Calculated properties

r²SCAN on r²SCAN+rVV10 geometries run on isolated slab with 6 metal-atom layers built from bulk ferroelectric Pca21 Hf0.5Zr0.5O2 in the (001) orientation, polar axis c, Hf and Zr in alternate planes, 1×2 cell, with 3 × (F⁻ added on the positive face and O replaced by F on the negative face) per 53 Å² cell (remark: not checked against measurements; includes the effect of the field from its faces' net charge; it may have no barrier to the lower form; rough, as the bare film leaves this phase; only metastable) finished: energy change relative to the clean slab per surface charge pair added, with HF uptake and H2O release (negative if favourable) = -2.244 eV